Calculated properties

Compound & Symmetry & System & Functional & Cell volume per atom [Å3/atom] \\
\hline
LiSbO$_2$ & P4mm & +1.6% uniaxial strain along [110] & rev-vdW-DF2 & 14.6 \\
Ga$_7$N$_3$As$_3$Bi & R3m & - & LDA & 17.9 \\
CoNiCu & P3m1 & -1% uniaxial strain along [1-100] & PBE & 11.2 \\
TaW2Mo3N6 & P3m1 & - & PET-OMAD-S (machine-learned potential) & 11.8 \\